Simulation summary

formula & symmetry & functional & result \\
\hline
Ca1 Mg1 P2 Se6 & R-3 & r²SCAN+rVV10 & magnetic moment per atom 0.00 μB/atom \\
Bi1 Eu1 O5 Th1 & P4/nmm & r²SCAN+rVV10 & calculated energy band gap 0.00 eV \\